Computed values

We ran SCAN on MgCdZnO3 in Cm (Cm-type order, 50% pairs of dissimilar atoms) and found that its calculated E_g is 1.19 eV.